Calculated properties

Task: estimate the HISS result for Cl at an interstitial site in amorphous In-Ga-Zn oxide (In:Ga:Zn = 4:2:3 at. ratio) (at a site where it rests at charge -1 as a chloride ion, with Cl bonded to Zn at 2.56 Å, In at 2.60 Å, Zn at 2.82 Å, In at 2.98 Å, Fermi level at the conduction band minimum, against ½Cl2) (remark: a learned potential made the glass; not checked against measurements; one site in one model; includes a lasting rearrangement of the glass).
Answer: defect formation energy, q = -1 -0.85 eV

Task: estimate the r2SCAN+rVV10//rev-vdW-DF2 result for atomic hydrogen on the aluminum/scandium-terminated Al3Sc(111) surface precovered with nitrogen at 14.6 atoms/nm² (in-plane cell area 1.16 nm²) (remark: the same calculation in rev-vdW-DF2 missed its lab check on clean surfaces; the surface itself rearranges; the layer rearranges into a lower form than its reference; may include a further rebuilding of the surface).
Answer: formation energy referenced to gas-phase H2 -1.06 eV and change in adsorbate binding energy from the clean surface (positive = weakened, negative = strengthened) -0.56 eV

Q: What does RPBE//rev-vdW-DF2 give for Al(CH3)3I adsorbed on Mo(111) (remark: the same calculation in rev-vdW-DF2 missed its lab check)?
A: The formation energy referenced to solid Al and gas-phase CH4, HI and H2 is 0.03 eV.

Q: What does DD-PBE0 give for molecular N2 trapped interstitially in an amorphous In/Ga/Zn oxide, In:Ga:Zn = 1:4:1 (void-adjacent site where it sits as molecular N2 in charge state 0, neither N bonded to a metal, EF at the CBM, relative to N2 gas) (remark: a learned potential made the glass; not checked against measurements; without dispersion; one site in one model)?
A: The defect formation energy, q = 0 is 1.03 eV.